| Formula | Symmetry | System | Theory | Result |
|---|---|---|---|---|
| FeAl | Pm-3m | +3% shear strain between [001] and [110] | DFT (PBEsol) | net magnetic moment 0.34 μB/atom |
| orthorhombic V4CoNi3Si4 | Pmm2 | - | HSE06 hybrid DFT | volume 13.2 Å³/atom |
| monoclinic Bi2Ge2Se7 | C2/m | - | LAK | median energy of the optical transitions 2.554 eV |
| fluorite-type PtSn2 | Fm-3m | +1.5% biaxial strain in the (111) plane | MS1 | density of states within about 0.2 eV of the Fermi level 0.326 states/eV per atom; mean Fermi velocity 8.871 10⁵ m/s; energy relative to the unstrained cell 5.285 meV/atom; mean in-plane stress, positive in tension 2.464 GPa |